Simulation summary

Sn7Ir5 (I4mm), cobalt atom occupying an iridium lattice site (9-fold site), 1 out of 15 by PBEsol -> substitution energy 0.4 eV
AgAuSr (11-20) surface (P-6m2), 11.8-Å-thick slab by r²SCAN -> computed energy gap 0.0 eV